We ran HSE on the (100) monoclinic Ag2CO3 surface (top layer 2 O, then 2 Ag, from the bulk band edges) and found that its CBM depth below vacuum is 4.30 eV. We ran HSE on the (10-14) surface of ZnMn3O7 (R-3) (ending in half a plane of O over O, half a plane of Zn, Mn, half a plane of O and Mn, from the bulk band edges) and found that its CBM depth below vacuum is 4.55 eV. When the (01-15) surface of Th3N4 (R-3m) (ending in N over ThN, from the bulk band edges) is calculated with HSE, the CBM depth below vacuum is 1.41 eV. When the (101) orthorhombic AgCrHfS4 surface (Imma, orthorhombic) (top layer a half layer of Cr, then Ag, from the bulk band edges) is calculated with HSE, the CBM depth below vacuum is 3.63 eV. When the (101) tetragonal BaPr2MnS5 surface (I4/mcm, tetragonal) (top layer a half layer of S, then S and Pr, from the bulk band edges) is calculated with r²SCAN (remark: 4f levels left out), the CBM depth below vacuum is 4.07 eV. We ran r²SCAN on the (100) cubic Ge3Sb4O12 surface (I-43d, cubic) (top layer a half layer of Ge, then 2 O, from the bulk band edges) and found that its CBM depth below vacuum is 2.65 eV. When the (01-15) surface of BaMg2(PO4)2 (R-3) (ending in O over O, from the bulk band edges) is calculated with HSE, the CBM depth below vacuum is 1.25 eV. When the (10-10) surface of Ca3Ga3TaSi2O14 (P321) (ending in O over Ca, from the bulk band edges) is calculated with HSE, the CBM depth below vacuum is 2.91 eV. We ran r2SCAN+U on the (20-1) monoclinic Ti3O5 surface (C2/m, monoclinic) (top layer O, then Ti2O2, from the bulk band edges) and found that its CBM depth below vacuum is 3.12 eV. When the (20-1) monoclinic ZnSiAsP surface (Cc, monoclinic) (top layer SiAs, then ZnP, from the bulk band edges) is calculated with HSE, the CBM depth below vacuum is 3.86 eV. When the (10-11) trigonal Ba2LaFe3O9 surface (P-3m1, trigonal) (top layer a half layer of FeO2, then BaO, from the bulk band edges) is calculated with r²SCAN, the CBM depth below vacuum is 4.12 eV. We ran HSE on the (100) triclinic C17H9Cl2NO3Pb surface (P-1, triclinic) (top layer Cl, then H, from the bulk band edges) and found that its CBM depth below vacuum is 4.02 eV. When the (100) tetragonal MgAs2 surface (I4122, tetragonal) (top layer As, then 2 Mg, from the bulk band edges) is calculated with r²SCAN, the CBM depth below vacuum is 4.50 eV. We ran r²SCAN on the (110) surface of Zn3BeSe4 (P-43m) (ending in ZnBeSe2 over Se, from the bulk band edges) and found that its CBM depth below vacuum is 3.59 eV. We ran r²SCAN on the (11-20) rhombohedral Mg2ScTaO6 surface (R3, rhombohedral) (top layer O, then O and O, from the bulk band edges) and found that its CBM depth below vacuum is 2.52 eV. When the (112) surface of CaBiS2F (P4/nmm) (ending in S (out of CaS) over Bi, half a plane of F, S, Ca (out of CaS) and CaS, from the bulk band edges) is calculated with HSE, the CBM depth below vacuum is 4.02 eV.